At the GGA-PBE level, GaAlP2 (R3m) (-1.5% uniaxial strain along [1-100]) shows a directionally averaged hole effective mass (harmonic mean) of 0.271 m_0, an E_strained − E_unstrained of 1.944 meV/atom and a σ_uniaxial (tensile > 0) of -1.938 GPa.
At the r²SCAN level, trigonal Mo2Se3Te (P3m1) ((0001)-plane biaxial strain: -0.75%) shows a directionally averaged hole effective mass (harmonic mean) of 1.176 m_0.
According to r²SCAN, monoclinic HfSnTi2O8 (P2) (remark: doubtful) has a directionally averaged hole effective mass (harmonic mean) of 2.682 m_0.
According to GGA-PBE, trigonal InGaAlP3 (P3m1) (+2% equibiaxial strain in (0001), other strain components zero) has a directionally averaged hole effective mass (harmonic mean) of 0.223 m_0.